r2SCAN meta-GGA run on hafnium rhodium germanide HfRhGe (#189) finished: Fermi-level DOS projected onto Hf 5d orbitals (per eV per Hf atom) = 0.71, Fermi-level DOS projected onto Rh 4d orbitals (per eV per Rh atom) = 0.68, Fermi-level DOS projected onto Ge 4s orbitals (per eV per Ge atom) = 0.026, Fermi-level DOS projected onto Ge 4p orbitals (per eV per Ge atom) = 0.20
r2SCAN meta-GGA run on thulium nickel germanide TmNiGe (#62) finished: Fermi-level DOS projected onto Tm 5d orbitals (per eV per Tm atom) = 0.45, Fermi-level DOS projected onto Ni 3d orbitals (per eV per Ni atom) = 0.55, Fermi-level DOS projected onto Ge 4s orbitals (per eV per Ge atom) = 0.018, Fermi-level DOS projected onto Ge 4p orbitals (per eV per Ge atom) = 0.38
r2SCAN meta-GGA run on BaLa(BO3)2 (#15) finished: Fermi-level DOS projected onto Ba 5d orbitals (per eV per Ba atom) = 0.063, Fermi-level DOS projected onto La 5d orbitals (per eV per La atom) = 0.080, Fermi-level DOS projected onto La 4f orbitals (per eV per La atom) = 0.042, Fermi-level DOS projected onto B 2p orbitals (per eV per B atom) = 0.003, Fermi-level DOS projected onto O 2p orbitals (per eV per O atom) = 0.51
r2SCAN meta-GGA run on Rh4ZnIn3 intermetallic (#123) finished: Fermi-level DOS projected onto Rh 4d orbitals (per eV per Rh atom) = 0.29, Fermi-level DOS projected onto Zn 3d orbitals (per eV per Zn atom) = 0.009, Fermi-level DOS projected onto In 5s orbitals (per eV per In atom) = 0.010, Fermi-level DOS projected onto In 5p orbitals (per eV per In atom) = 0.11
r2SCAN meta-GGA run on La6RhIr2Pd intermetallic (#146) finished: Fermi-level DOS projected onto La 5d orbitals (per eV per La atom) = 0.69, Fermi-level DOS projected onto La 4f orbitals (per eV per La atom) = 0.074, Fermi-level DOS projected onto Rh 4d orbitals (per eV per Rh atom) = 0.15, Fermi-level DOS projected onto Ir 5d orbitals (per eV per Ir atom) = 0.14, Fermi-level DOS projected onto Pd 4d orbitals (per eV per Pd atom) = 0.093
r2SCAN meta-GGA run on lanthanum palladium copper germanide La2Pd4CuGe3 (#115) finished: Fermi-level DOS projected onto La 5d orbitals (per eV per La atom) = 0.72, Fermi-level DOS projected onto La 4f orbitals (per eV per La atom) = 0.085, Fermi-level DOS projected onto Pd 4d orbitals (per eV per Pd atom) = 0.29, Fermi-level DOS projected onto Cu 3d orbitals (per eV per Cu atom) = 0.14, Fermi-level DOS projected onto Ge 4s orbitals (per eV per Ge atom) = 0.045, Fermi-level DOS projected onto Ge 4p orbitals (per eV per Ge atom) = 0.56
r2SCAN meta-GGA run on CaHf2Pt2 (I4/mmm) finished: Fermi-level DOS projected onto Ca 3d orbitals (per eV per Ca atom) = 0.33, Fermi-level DOS projected onto Hf 5d orbitals (per eV per Hf atom) = 0.41, Fermi-level DOS projected onto Pt 5d orbitals (per eV per Pt atom) = 0.085
r2SCAN+U run on Fe5V14O32 (P1) finished: Fermi-level DOS projected onto Fe 3d orbitals (per eV per Fe atom) = 0.15, Fermi-level DOS projected onto V 3d orbitals (per eV per V atom) = 0.32, Fermi-level DOS projected onto O 2p orbitals (per eV per O atom) = 0.036